ordered Ge₀.₅Si₀.₅Se in No. 11
functional: r2SCAN with spin-orbit coupling
r2SCAN+SOC band gap: 0.00 eV